Computed values

Task: estimate the DFT (PBEsol) result for rhombohedral SnGe₄ (R3m) (ε_[0001] = +1.6%, uniaxial).
Answer: electronic DOS in a window of about ±0.2 eV centered on the Fermi energy 0.065 states/eV per atom, E_strained − E_unstrained 2.207 meV/atom and σ (uniaxial, tension positive) 1.686 GPa

Task: estimate the DFT (LDA) result for δ-WC (ε_[0001] = +2.4%, uniaxial).
Answer: electronic DOS in a window of about ±0.2 eV centered on the Fermi energy 0.139 states/eV per atom, E_strained − E_unstrained 16.39 meV/atom and σ (uniaxial, tension positive) 21.25 GPa

Q: What does PBEsol+SOC give for rhombohedral TiAlH₆ (R3̄) (in the unit cell of CrAlH₆)?
A: The electronic DOS in a window of about ±0.2 eV centered on the Fermi energy is 0.397 states/eV per atom, the highest spin moment of any atom is 0.826 μB and the maximum on-site orbital magnetic moment (absolute value) is 0.023 μB.

Q: What does vdW-DF2 give for tetragonal La₆MnZnN₂ (I4/mmm)?
A: The electronic DOS in a window of about ±0.2 eV centered on the Fermi energy is 0.980 states/eV per atom, the spin polarization P close to the Fermi level is -7.20 % and the highest spin moment of any atom is 3.692 μB.